First-principles data

At the r²SCAN level, tetragonal Sc$_{2}$MgGaN (space group P4/mmm) shows a V$_{zz}$(Sc) of -7.84 ×10²¹ V/m², an asymmetry parameter of the electric field gradient at Sc of 0.18, an unsigned quadrupole coupling constant (QCC) of Sc of 41.7 MHz, a highest ν$_{NQR}$(Sc) of 8.91 MHz, a V$_{zz}$(Mg) of -3.04 ×10²¹ V/m² and an asymmetry parameter of the electric field gradient at Mg of 0.00. At the r²SCAN level, SrAu9Al2 (space group I41/amd) shows an unscreened intraband plasma energy of 4.59 eV, a lowest principal unscreened plasma frequency of 4.42 eV, a −Re(ε)/Im(ε) at a wavelength of 633 nm of 2.0, a solar absorptance α$_{s}$ (opaque) of 22 %, a visible light transmission (VLT) through a 10 nm film of 42 % and a width of the hyperbolic frequency range of 0.00 eV. At the r²SCAN level, Ca3LaZn8 (space group P3m1) shows a Re ε$_{r}$ at 633 nm wavelength of -13 and an ε$_{2}$ at 633 nm of 19. According to r²SCAN, tetragonal Ni$_{2}$RhAl$_{3}$ (space group P4/mmm) has a V$_{zz}$(Ni) of -0.82 ×10²¹ V/m², an asymmetry parameter of the electric field gradient at Ni of 0.00, an unsigned quadrupole coupling constant (QCC) of Ni of 3.19 MHz, a highest ν$_{NQR}$(Ni) of 1.60 MHz, a V$_{zz}$(Rh) of 3.06 ×10²¹ V/m² and an asymmetry parameter of the electric field gradient at Rh of 0.00. At the r²SCAN+rVV10 shifted to the HSE06 gap level, rhombohedral NaLi$_{2}$AsI$_{6}$ (space group R3) shows a photon energy hν at the 1 per micron onset of direct absorption of 3.11 eV, a calculated E$_{onset}$ − E$_{g}$ of 0.01 eV, a photon energy hν at the 10 per micron onset of direct absorption of 3.18 eV, a linear absorption coefficient (direct transitions, 589 nm) of 0.00 per μm and an ideal PCE at 0.5 μm absorber thickness (direct transitions only) of 3.3 %. According to r²SCAN, trigonal NaTlGeF$_{6}$ (space group P312) has a m$_{h}$* (ab plane) of 1.9 m0 and a c-axis hole mass m$_{h}$,c of 1.2 m0. At the r²SCAN+U level, monoclinic BiCoO(PO$_{4}$) (space group P2$_{1}$/c) shows a bulk/shear modulus ratio of 1.99, a longitudinal sound velocity of 4.93 km s⁻¹, a transverse speed of sound of 2.70 km s⁻¹, a v$_{m}$ of 3.01 km s⁻¹, a θ$_{D}$ of 383 K and a minimum lattice thermal conductivity κ$_{min}$ of 1.0 W/(m·K). According to r²SCAN, W6Mo5Fe (space group P-1) has a density of states at the Fermi level of 0.41 per eV per atom. At the r²SCAN + SOC level, monoclinic TlAgHgS$_{2}$ (space group C2/m) shows a VB spin splitting of 0.00 meV, a k-linear spin-splitting coefficient of the valence band of 0.00 eV Å, a conduction-band spin splitting of 0.00 meV and a conduction-band spin-splitting coefficient α of 0.00 eV Å. At the r²SCAN shifted to the HSE06 gap level, orthorhombic BaAg$_{2}$CrS$_{4}$ (space group I222) shows a calculated E$_{onset}$ − E$_{g}$ of 0.22 eV, a photon energy hν at the 10 per micron onset of direct absorption of 1.34 eV, a linear absorption coefficient (direct transitions, 589 nm) of 14 per μm and an ideal PCE at 0.5 μm absorber thickness (direct transitions only) of 17.1 %. At the HSE level, orthorhombic Cs$_{2}$RbSrBr$_{5}$ (space group Immm) shows a calculated E$_{g}$^dir of 4.82 eV and a calculated band gap with SOC of 4.75 eV. According to r²SCAN, rhombohedral LaMgPd$_{4}$Al$_{2}$ (space group R$\bar{3}$m) has an average atomic basin volume of lanthanum from Bader analysis of 22.6 Å^3, an average atomic basin volume of magnesium from Bader analysis of 5.0 Å^3, an average atomic basin volume of palladium from Bader analysis of 24.4 Å^3 and an average atomic basin volume of aluminum from Bader analysis of 9.1 Å^3.